Crystal  Symmetry  Theory  Extinction ratio of the wire-grid polariser at a wavelength of 193 nm [dB]  Transmittance of the wire-grid polariser at a wavelength of 193 nm [%]
lanthanum gadolinium oxide (La3GdO)  Pm-3m  Meep, on r²SCAN+rVV10  6.8  20